Computed values

Within PBEsol on HSE06 geometries, V_Si-P_Si in 4H-silicon carbide (4H polytype, charge -1, spin 1, on the hexagonal site of Si and the quasi-cubic site of Si, about Cs symmetry, nucleus: Si with 4 C at 1.83 to 1.90 Å, 1.83 Å from the atom with the most spin, mean of 2 alike) (remark: the isotropic part lacks core polarization) is found to have an A_iso(²⁹Si) of 10.9 MHz and a silicon-29 dipolar hyperfine coupling constant (A∥ − A_iso)/2 of 0.11 MHz.
Within PBE0-D3(BJ)//ωB97X-D3(BJ), the gas-phase dissociative electron attachment e⁻ + AlCl(NMe2)2 → Al(NMe2)2 + Cl⁻ (remark: not checked against measurements) is found to have a reaction threshold energy from thermochemistry at 0 K of 1.60 eV.
Within DFT (PBEsol), InP (F-43m) (in uniaxial strain normal to (100), lateral lattice held) is found to have a true axial stress σ_t under 18% tensile strain of 13.3 GPa, a true axial stress σ_t under 21% tensile strain of 14.7 GPa, a true axial stress σ_t under 24% tensile strain of 15.9 GPa, a true axial stress σ_t under 27% tensile strain of 16.8 GPa, a true axial stress σ_t under 30% tensile strain of 17.5 GPa and a true axial stress σ_t under 33% tensile strain of 17.9 GPa.
Within HSE06 hybrid DFT, interstitial O in amorphous Ga-Zn oxide (Ga:Zn = 2:1) (at a site where it rests at charge 0 as a peroxide ion, with O bonded to Ga at 1.89 Å, Zn at 2.10 Å, and O bonded to Ga at 1.95 Å, Zn at 2.16 Å, Zn at 2.22 Å) (remark: a learned potential made the glass; not checked against measurements, and a related check on crystals missed; a single hole may be bound too weakly; one site in one model; includes a lasting rearrangement of the glass) is found to have an effective correlation energy U of -0.98 eV.
the loss of F⁻ from Si(CF3)F on gas-phase electron attachment to leave neutral Si(CF3) was studied in PBE0-D3(BJ)//ωB97X-D3(BJ) (remark: not checked against measurements), where its reaction threshold energy from thermochemistry at 0 K equals 2.82 eV.
Within scalar-relativistic ωB97M-V, the calcium–gold neutral-atom pair in isolation (energy: CM frame, scattering: classical, potential: repulsive part, state: lowest found) (remark: not checked against measurements) is found to have a momentum transfer cross-section σ_mt at a collision energy of 100 eV of 4.42 Å², a momentum transfer cross-section σ_mt at a collision energy of 300 eV of 2.77 Å², a momentum transfer cross-section σ_mt at a collision energy of 1000 eV of 1.54 Å² and a momentum transfer cross-section σ_mt at a collision energy of 3000 eV of 0.812 Å².
OH on Se's site in free-standing monolayer 2H-WSe2 was studied in HSE06 hybrid DFT (remark: such values missed their lab check), where its (+/0) level relative to the valence band maximum equals 1.44 eV, its (+/0) level's depth below the conduction band minimum equals 0.63 eV and its vacuum-aligned ε(+1/0) equals -4.03 eV.
an interstitial H2O (molecular or as 2 OH) in a-In-Ga-Zn-O with In:Ga:Zn = 2:3:1 (at a site beside a void where it rests at charge 0 as two hydroxyls, with O bonded to Ga at 2.03 Å, In at 2.29 Å, In at 2.57 Å, and O bonded to Zn at 2.08 Å, In at 2.16 Å, Ga at 2.28 Å, Fermi level at the conduction band minimum, against water vapour) was studied in HSE06 hybrid DFT (remark: a learned potential made the glass; not checked against measurements, and a related check on crystals missed; without dispersion; one site in one model), where its formation energy of the defect in the 0 charge state equals -0.63 eV.
Within HSE06 ΔSCF on r2SCAN geometries, the O atom (of those within 4 Å) whose 1s level changes most at an O vacancy (charge 0) in a-InGaZnO4 at a low density of 4.75 g/cm³ (remark: not checked against measurements; a learned potential made the glass; some sites aren't minima in HSE06; some sites include a lasting rearrangement of the glass) is found to have an O 1s XPS binding-energy shift from the element's average in the defect-free film (mean over the 6 sites with a bonding environment of 1 In, 1 Ga and 1 Zn) of -0.34 eV.
Within RPBE//rev-vdW-DF2, the reaction Mo(CH2CHCH2)Cp(CO)2* + H* → MoCp(CO)2* + CH3CHCH2* on Mo(111) (remark: this method puts whole depositions too far uphill) is found to have a reaction energy relative to isolated adsorbed species, without coadsorbate interactions of -1.26 eV.
Within HSE06 hybrid DFT, Fe_i in zinc-blende SiGe (an ordered alloy, charge 0, spin 1, about Td symmetry, nucleus: Si with 4 Ge at 2.39 to 2.40 Å, 4.61 Å from the atom with the most spin, mean of 12 alike) is found to have an atomic spin population (Voronoi partitioning) of 0.001 electrons, a PAW-sphere s spin population of the atom of 0.001 electrons, a site-projected net spin of p character (PAW sphere) of 0.002 electrons and an integrated d spin density inside the atomic PAW sphere of -0.001 electrons.
diamond cubic Si (Fd-3m) was studied in r2SCAN + Boltzmann transport (3- and 4-phonon and isotope scattering) (remark: only informally compared with measurements), where its κ_L (300 K, boundary MFP 20 nm) equals 17.9 W/(m·K), its κ_L (300 K, boundary MFP 100 nm) equals 46.1 W/(m·K) and its κ_L (300 K, boundary MFP 1000 nm) equals 94.9 W/(m·K).